Computed values

- a-InGaZnO4 obtained at a quenching rate of 270 K ps⁻¹, O atom (bonded to 1 In and 2 Ga; 3.91 Å from the defect) at an O vacancy holding one H (charge +1; as H on metal; the missing O was bonded to 2 In and 1 Ga; nearest metals Ga at 1.5 Å, In at 2.2 Å, In at 2.7 Å, Ga at 3.5 Å and Ga at 3.6 Å): LAK on r²SCAN geometries (remark: such values missed their lab check; a learned potential made the glass) ¹⁷O C_Q 3.73 MHz
- amorphous indium gallium oxide with an atomic In:Ga ratio of 1:1, O atom (bonded to 3 In; 3.11 Å from the defect) at an O vacancy holding one H (charge -1; as H on metal; the missing O was bonded to 2 In and 1 Ga; nearest metals In at 1.8 Å, In at 2.1 Å, Ga at 2.1 Å, In at 3.7 Å and Ga at 3.7 Å): HSE06 on r²SCAN geometries (remark: such values missed their lab check; a learned potential made the glass; metals trap two of the electrons, and in HSE06 such forms are almost never as stable as charge +1) ¹⁷O C_Q 5.85 MHz
- amorphous indium zinc oxide with an atomic In:Zn ratio of 1:3, O atom (bonded to 3 In and 1 Zn; 3.90 Å from the defect) at interstitial H (charge +1; as a hydroxyl; nearest metals Zn at 2.5 Å, In at 2.6 Å, Zn at 2.6 Å, Zn at 2.6 Å and Zn at 2.6 Å): DFT (r2SCAN) (remark: such values missed their lab check; a learned potential made the glass; the sign means little, as η is near 1) ¹⁷O C_Q -1.85 MHz, EFG asymmetry parameter η 0.92
- amorphous indium gallium oxide with an atomic In:Ga ratio of 1:2, O atom (bonded to 3 Ga at 1.84 to 2.08 Å), pristine, quenched model 2: HSE06 on r²SCAN geometries (remark: such values missed their lab check; a learned potential made the glass) ¹⁷O C_Q 5.77 MHz
- amorphous In-Ga-Zn oxide (In:Ga:Zn = 1:3:2), O atom (bonded to 1 In, 1 Ga and 1 Zn; 2.86 Å from the defect) at an O vacancy (charge 0; the missing O was bonded to 3 Ga; nearest metals Ga at 1.4 Å, Ga at 1.6 Å, Ga at 3.3 Å, Zn at 3.3 Å and Zn at 3.3 Å): HSE06 on r²SCAN geometries (remark: such values missed their lab check; a learned potential made the glass) ¹⁷O C_Q 4.16 MHz
- amorphous multicomponent oxide with In, Ga and Zn cations in a mole ratio of 1:1:2, O atom (bonded to 4 Zn at 1.93 to 2.10 Å), pristine, quenched model 5: DFT (r2SCAN) (remark: such values missed their lab check; a learned potential made the glass) ¹⁷O C_Q 2.72 MHz, EFG asymmetry parameter η 0.65
- amorphous multicomponent oxide with In, Ga and Zn cations in a mole ratio of 5:1:3, O atom (bonded to 2 In and 2 Zn at 1.99 to 2.20 Å), pristine, quenched model 3: LAK on r²SCAN geometries (remark: such values missed their lab check; a learned potential made the glass) ¹⁷O C_Q -1.56 MHz
- amorphous multicomponent oxide with In, Ga and Zn cations in a mole ratio of 3:1:1, O atom (neighbours Ga at 1.84 Å (which has 5 O), Zn at 1.97 Å (5 O), In at 2.17 Å (6 O), In at 2.20 Å (4 O); 3.68 Å from the defect) at an O vacancy holding one H (charge -1; as H on metal; the missing O was bonded to 3 In; nearest metals In at 1.8 Å, In at 1.9 Å, In at 2.1 Å, Ga at 3.5 Å and In at 3.7 Å): LAK on r²SCAN geometries (remark: such values missed their lab check; a learned potential made the glass; it may ionize in a larger cell; metals trap two of the electrons, and in HSE06 such forms are almost never as stable as charge +1) ¹⁷O C_Q -1.84 MHz, EFG asymmetry parameter η 0.71
- amorphous indium zinc oxide with an atomic In:Zn ratio of 1:2, O atom (bonded to 2 In and 2 Zn; 2.75 Å from the defect) at an O vacancy holding one H (charge -1; as H on metal; the missing O was bonded to 4 In; nearest metals In at 1.9 Å, In at 2.2 Å, In at 2.3 Å, In at 2.7 Å and Zn at 2.9 Å): DFT (r2SCAN) (remark: such values missed their lab check; a learned potential made the glass; it may ionize in a larger cell; metals trap two of the electrons, and in HSE06 such forms are almost never as stable as charge +1) ¹⁷O C_Q 1.01 MHz, EFG asymmetry parameter η 0.80
- amorphous indium gallium oxide with an atomic In:Ga ratio of 3:1, O atom (bonded to 2 In and 2 Ga; 3.79 Å from the defect) at interstitial H (charge -1; as a hydroxyl; nearest metals Ga at 2.5 Å, Ga at 2.5 Å, In at 2.5 Å, In at 2.6 Å and In at 2.7 Å): DFT (r2SCAN) (remark: such values missed their lab check; a learned potential made the glass; metals trap two of the electrons, and in HSE06 such forms are almost never as stable as charge +1) ¹⁷O C_Q -2.99 MHz, EFG asymmetry parameter η 0.80
- amorphous-phase In2O3, O atom (bonded to 3 In; 3.16 Å from the defect) at an O vacancy holding two H (charge 0; as two H on metals; the missing O was bonded to 4 In; nearest metals In at 2.0 Å, In at 2.2 Å, In at 2.3 Å, In at 2.6 Å and In at 3.7 Å): DFT (r2SCAN) (remark: such values missed their lab check; a learned potential made the glass) ¹⁷O C_Q 4.95 MHz, EFG asymmetry parameter η 0.09
- amorphous multicomponent oxide with In, Ga and Zn cations in a mole ratio of 10:1:1, O atom (neighbours Zn at 2.02 Å (which has 4 O), In at 2.15 Å (5 O), In at 2.17 Å (5 O), In at 2.22 Å (6 O); H at 2.26 Å; 2.26 Å from the defect) at interstitial H (charge -1; as H on metal; nearest metals In at 1.7 Å, In at 2.2 Å, Zn at 2.3 Å, Zn at 3.4 Å and In at 3.5 Å): LAK on r²SCAN geometries (remark: such values missed their lab check; a learned potential made the glass; usually not the lowest form at this charge; includes a lasting rearrangement of the glass) ¹⁷O C_Q -2.58 MHz, EFG asymmetry parameter η 0.22
- amorphous multicomponent oxide with In, Ga and Zn cations in a mole ratio of 4:1:1, O atom (bonded to 3 In and 1 Zn; 3.61 Å from the defect) at interstitial H (charge +1; as a hydroxyl; nearest metals Zn at 2.4 Å, In at 2.5 Å, In at 2.6 Å, In at 2.7 Å and In at 2.7 Å): LAK on r²SCAN geometries (remark: such values missed their lab check; a learned potential made the glass) ¹⁷O C_Q -2.79 MHz
- amorphous In-Ga-Zn oxide (In:Ga:Zn = 2:1:1), O atom (bonded to 3 In; 3.95 Å from the defect) at an O vacancy (charge 0; the missing O was bonded to 3 In and 1 Zn; nearest metals In at 1.8 Å, In at 2.0 Å, Zn at 2.1 Å, In at 2.6 Å and Ga at 3.3 Å): DFT (r2SCAN) (remark: such values missed their lab check; a learned potential made the glass) ¹⁷O C_Q 4.45 MHz, EFG asymmetry parameter η 0.25
- amorphous-phase Ga2O3, O atom (bonded to 3 Ga; 2.98 Å from the defect) at interstitial H (charge +1; as a hydroxyl; nearest metals Ga at 2.5 Å, Ga at 2.6 Å, Ga at 2.9 Å, Ga at 3.0 Å and Ga at 3.3 Å): DFT (r2SCAN) (remark: such values missed their lab check; a learned potential made the glass) ¹⁷O C_Q 5.20 MHz, EFG asymmetry parameter η 0.18
- amorphous multicomponent oxide with In, Ga and Zn cations in a mole ratio of 4:2:3, O atom (bonded to 1 In, 1 Ga and 1 Zn at 1.83 to 2.21 Å) (the higher in coupling of 2 such), pristine, quenched model 3: DFT (r2SCAN) (remark: such values missed their lab check; a learned potential made the glass) ¹⁷O C_Q 5.78 MHz, EFG asymmetry parameter η 0.32